GeCrTe3, neutral Te-on-Cr antisite in a sheet, 30-atom cell
functional: HSE
calculated width of the largest electronic gap close to EF: 0.858 eV
total spin magnetic moment of the cell: 14 Bohr magnetons
largest single-site spin moment (m_max): 3.276 Bohr magnetons

LaYAl2O6 [R32, No. 155]
functional: PBE0
calculated width of the largest electronic gap close to EF: 6.986 eV
calculated energy gap between occupied and unoccupied states: 6.986 eV

NaH [I4/mmm, No. 139], biaxially strained by +0.5% in the (001) plane
functional: HSE06@PBE
calculated width of the largest electronic gap close to EF: 4.842 eV
calculated energy gap between occupied and unoccupied states: 4.842 eV

Hg2Zn3S4Se [Cm, No. 8], neutral S vacancy (site 2 of 4), simulation box of 30 atoms
functional: HSE06@PBE
calculated width of the largest electronic gap close to EF: 2.031 eV
calculated energy gap between occupied and unoccupied states: 2.031 eV

BiPO5 [Cc, No. 9], Ge substituting for Bi, 1 in every 6 substituted
functional: HSE03
calculated width of the largest electronic gap close to EF: 2.190 eV
calculated energy gap between occupied and unoccupied states: 0.866 eV
total spin magnetic moment of the cell: 1 Bohr magnetons
largest single-site spin moment (m_max): 0.127 Bohr magnetons

wurtzite SiC, neutral Si antisite on the C site, simulation box of 36 atoms
functional: HSE06@PBE
calculated width of the largest electronic gap close to EF: 2.482 eV
calculated energy gap between occupied and unoccupied states: 2.482 eV
observed: undoped SiC (2H, P63mc): band gap = 3.2 eV

HfZrPtS6, neutral Hf antisite on the Pt site in a sheet, simulation box of 36 atoms
functional: vdW-DF2
calculated width of the largest electronic gap close to EF: 1.147 eV
calculated energy gap between occupied and unoccupied states: 1.147 eV

GeSi2 [P3m1, No. 156], Al substituting for Si (next to 4 Si), 1 in every 16 substituted
functional: r²SCAN
calculated width of the largest electronic gap close to EF: 0.625 eV
calculated energy gap between occupied and unoccupied states: 0.000 eV